Crystal; Symmetry; System; Theory; Remark; Result
magnesium aluminum oxide spinel; Fd-3m; potassium on the aluminum site; r2SCAN meta-GGA; -; "shortest K–O separation, defect charge -1 2.25 Å; off-centre displacement of the K atom at charge -1 0.12 Å"
Zn2SnO4; P4122; K on Sn's site; HSE06 hybrid DFT; this charge state isn't settled; "shortest K–O separation, defect charge -3 2.40 Å; off-centre displacement of the K atom at charge -3 0.16 Å"
ferroelectric LN; -; potassium on the niobium site; r2SCAN meta-GGA; -; "shortest K–O separation, defect charge +4 2.54 Å; off-centre displacement of the K atom at charge +4 0.55 Å; shortest K–O separation, defect charge +2 2.58 Å; off-centre displacement of the K atom at charge +2 0.48 Å; shortest K–O separation, defect charge 0 2.39 Å; off-centre displacement of the K atom at charge 0 0.48 Å"
MgO; Fm-3m; K on Mg's site; DD-RSH-CAM; -; "shortest K–O separation, defect charge +1 2.22 Å; off-centre displacement of the K atom at charge +1 0.03 Å"